Simulation summary

[r2SCAN+rVV10] Rb3AgSn4 (Pmmn): magnetic moment per atom = 0.0 μ_B/atom
[r²SCAN] La3GaN (Cmcm): cell volume per atom = 26 A^3/atom
[r2SCAN+rVV10] Tl2(BH4)Cl (R3m): pressure coefficient of the mean refractive index = 48.41 10⁻³ per GPa, max. stress optical coefficient (SOC) = 142.06 per TPa, maximum M2 (longitudinal acoustic mode) = 162.4 10⁻¹⁵ s³/kg, Brillouin figure (n⁷p²/ρv)_max = 1346.9 10⁻⁹ m² s/kg
[HSE06] SbBO3 (P21): calculated lowest direct bandgap = 4.98 eV
[optB86b-vdW] 6R-TaS2 (R3m): density ρ = 7.09 g cm⁻³, formation energy ΔEcp relative to the most competing phases = -4 meV per atom, N(EF) = 0.55 per eV per atom [lab value: TaS2 (phase not stated): density 6.86 g/cm³]
[r2SCAN+rVV10] NaIO2F2 (Cmcm): maximum zone-center phonon frequency without the nonanalytic correction = 864 cm-1, dominant Raman peak position (120–400 cm⁻¹ window) = 127 cm-1, Raman efficiency of the most intense line between 120 and 400 cm⁻¹ = 81.8 10⁻⁹ per cm and steradian, Raman efficiency summed over all non-longitudinal modes between 120 and 400 cm⁻¹ = 153.5 10⁻⁹ per cm and steradian, integrated intensity of the strongest Raman peak between 120 and 400 cm⁻¹ relative to the whole spectrum = 9 %
[HSE06] CaZnO2 (P4/mmm): cell volume per atom = 12 A^3/atom
[r2SCAN+rVV10] HfS2 (hafnium disulphide) (P42/mnm): magnetic moment per atom = 0.0 μ_B/atom
[r²SCAN] titania-II (Pbcn): shear modulus μ = 94 GPa, Young's modulus = 247 GPa [lab value: TiO2 (phase not stated): shear modulus 115 GPa; TiO2 (rutile, P42/mnm): Young's modulus 290 GPa]
[r²SCAN] ThCl3 (thorium(III) chloride) (P63/m), non-spin-polarized: density ρ = 5.23 g cm⁻³, cohesive energy of the solid = 4.74 eV per atom, N(EF) = 0.276 per eV per atom
[r2SCAN+rVV10, from the optical spectrum] Ti2NbAu (P42/mmc): ωp,intra = 3.13 eV
[r²SCAN] Sr2Tl2N (Pmmn): hyperbolic window width ΔE = 0.63 eV, CIELAB chroma = 5, lightness L* = 80, CIELAB a* = -3, color coordinate b* = 4, minimum ħω_p over polarizations = 0.50 eV